Within DFT (PBEsol), a neutral Vac_{Cd} center in a sheet of CdMgCl₄ (24 atoms per supercell, pure elements as reference) is found to have an E_f of 5.0 eV.
Within DFT (PBE), a Cl_{I} center in rock-salt cesium iodide (site fraction 1/16) (remark: doubtful: it includes the strain energy of another functional's geometry) is found to have a substitutional energy of -0.5 eV.